HSE06 with spin-orbit coupling gives PbBiS2F [P4/nmm] an inversion energy by HSE06 (negative if inverted) of 3.49 eV, a band gap by HSE06 with spin-orbit coupling of 0.82 eV and a topological band gap by HSE06 of 0.00 eV.
r2SCAN+rVV10 gives the (110) face of ordered In0.75Ga0.25Sb [P-43m] a surface energy of 0.47 J/m².